Computed values

Compound & Symmetry & Case & Functional & Result \\
\hline
AuAsTe & C2/m & - & r²SCAN+rVV10 & density of states within about 0.2 eV of the Fermi level 0.243 states/eV per atom \\
Ca2PbBr6 & - & sulfur dopant on a bromine site (S_Br) (next to 1 Ca and 2 Pb) in a sheet, substitution level 1/18 & r2SCAN & substitution energy 2.5 eV \\
L10 AuCu & - & silicon dopant on a gold site (Si_Au), substitution level 1/16 & r2SCAN & substitution energy 0.4 eV \\
ordered Cd0.5Hg0.5Te (110) surface & I-42d & t_film = 13.8 Å & r2SCAN & surface energy 0.2 J/m2 \\